{"formula": "cubic Zn3BeTe4", "sg": "#215", "xc": "r²SCAN+rVV10", "remark": "no self-trapped carrier was found", "EST(h⁺) [eV]": 0.00}